Simulation summary

compound; system; method; remark; result
α-cristobalite SiO2(101) with 4.9 single silanols per nm²; "C atom (in C6H17HfN2Se; bonded to 3 H and N; one of 2 alike) of the adsorbed product of the step O-Hf(NEtMe)3* + H2Se → O-Hf(NEtMe)2(SeH)* + HNEtMe (earlier: Hf(NEtMe)4 binds at O-H and loses NEtMe as HNEtMe), coverage 0.61 per nm²"; HSE06 ΔSCF on r²SCAN+rVV10 geometries; "its lab check passed, but had no case like this; the product may have lower forms"; binding energy E_b of the carbon 1s level with respect to the vacuum level of the surface without adsorbates (calibrated to one measured line) 290.61 eV
O-precovered Ru(0001) (0.25 ML, hcp sites, 2×2); "C atom (bonded to 3 H and N; one of 2 alike) of intact adsorbed SiMe3(NMe2), surface coverage 0.99 nm⁻²"; PBEsol ΔSCF on r²SCAN+rVV10 geometries; its lab check passed, but had no case like this; carbon 1s electron binding energy below the Fermi level after calibration against a single experimental peak 285.13 eV
O-covered Mo(110) (0.50 ML, threefold sites, 2×1); "C atom (in C3H9Si; bonded to 3 H and Si; one of 3 alike) of reacted SiMe3(OMe) (split into C3H9Si (on O) and CH3O (on Mo)), surface coverage 0.89 nm⁻²"; RPBE ΔSCF on r²SCAN+rVV10 geometries; "its lab check passed, but had no case like this; other products may be lower"; carbon 1s electron binding energy below the Fermi level after calibration against a single experimental peak 284.23 eV
OH-terminated m-HfO2(-111) (terminal OH: 2.3 nm⁻², bridging OH: 2.3 nm⁻²); "C atom (bonded to H, N and 2 C; one of 2 alike) of intact adsorbed SiH3(NiPr2), surface coverage 0.76 nm⁻²"; PBEsol ΔSCF on r²SCAN+rVV10 geometries; its lab check passed, but had no case like this; binding energy E_b of the carbon 1s level with respect to the vacuum level of the surface without adsorbates (calibrated to one measured line) 290.59 eV